Calculated properties

Task: estimate the SevenNet-0 (machine-learned potential) result for SnGe3SeTe3 [Cm] (+2% biaxial strain in the (001) plane).
Answer: cell volume per atom 28.5 Å³ per atom